YOF (0001) [R-3m]/GaSe (0001) [P-6m2] junction | r2SCAN+rVV10 with HSE06 band edges | valence band step from the substrate to the film: -1.88 eV | conduction band step from the substrate to the film: 2.99 eV
BaZrO3 (110) [Pm-3m]/BaSnO3 (110) [Pm-3m] junction, lattice match 2 | r2SCAN+rVV10 with HSE06 band edges | valence band step from the substrate to the film: 0.196 eV | conduction band step from the substrate to the film: 2.29 eV
R-3m SrNiF6(11-20) on P42/mnm TiO2(100) | r2SCAN+rVV10 with HSE06 band edges | valence band step from the substrate to the film: -2.65 eV | conduction band step from the substrate to the film: -2.19 eV
Sr2Ge (001) [Pnma]/SnWO4 (010) [Pnna] junction | r2SCAN+rVV10 with HSE06 band edges | valence band step from the substrate to the film: 1.60 eV | conduction band step from the substrate to the film: 0.606 eV
Sm2O2S (01-11) [P-3m1]/SrTiO3 (100) [Pm-3m] junction | r2SCAN+rVV10 with HSE06 band edges (remark: 4f levels left out) | valence band step from the substrate to the film: 0.745 eV | conduction band step from the substrate to the film: 1.34 eV
GeTe (11-20) [R3m]/Sr2B2O5 (001) [P2_1/c] junction | r2SCAN+rVV10 with HSE06 band edges | valence band step from the substrate to the film: 3.85 eV | conduction band step from the substrate to the film: -1.62 eV
Si (111) [Fd-3m]/AlGa3N4 (010) [Cm] [wurtzite (11-20)] junction | r2SCAN+rVV10 with HSE06 band edges | valence band step from the substrate to the film: 2.19 eV | conduction band step from the substrate to the film: -0.423 eV
TeO2 (110) [P4_12_12]/CaGeN2 (110) [I-42d] junction | r2SCAN+rVV10 with HSE06 band edges | valence band step from the substrate to the film: -1.58 eV | conduction band step from the substrate to the film: -1.47 eV
Pnnm InS(010) on P-3c1 Mg4Nb2O9(0001) | r2SCAN+rVV10 with HSE06 band edges | valence band step from the substrate to the film: -0.204 eV | conduction band step from the substrate to the film: -3.56 eV
TlBiTe2 (10-14) [R-3m]/AlP (110) [F-43m] junction | r2SCAN+rVV10 with HSE06 band edges | valence band step from the substrate to the film: 0.803 eV | conduction band step from the substrate to the film: -1.27 eV
CaPtF6 (01-12) [R-3]/InN (10-10) [P6_3mc] junction | r2SCAN+rVV10 with HSE06 band edges | valence band step from the substrate to the film: -2.46 eV | conduction band step from the substrate to the film: 1.50 eV
MgGeAs2 (001) [I-42d]/YCuS2 (100) [Pnma] junction | r2SCAN+rVV10 with HSE06 band edges | valence band step from the substrate to the film: 0.785 eV | conduction band step from the substrate to the film: -0.353 eV
YCuO2 (11-22) [P6_3/mmc]/BaZrO3 (100) [Pm-3m] junction | r2SCAN+rVV10 with HSE06 band edges | valence band step from the substrate to the film: 0.580 eV | conduction band step from the substrate to the film: -0.171 eV
Te2O5 (001) [P2_1]/BeO (0001)A [P6_3mc] junction | r2SCAN+rVV10 with HSE06 band edges | valence band step from the substrate to the film: 2.83 eV | conduction band step from the substrate to the film: -3.43 eV
RbHoO2 (0001) [R-3m]/CaF2 (111) [Fm-3m] junction, lattice match 2 | r2SCAN+rVV10 with HSE06 band edges (remark: 4f levels left out) | valence band step from the substrate to the film: 7.44 eV | conduction band step from the substrate to the film: 3.02 eV
Pm-3m KHgF3(110) on P-4m2 AlInP2(112) [zincblende (110)] | r2SCAN+rVV10 with HSE06 band edges | valence band step from the substrate to the film: -0.919 eV | conduction band step from the substrate to the film: -0.939 eV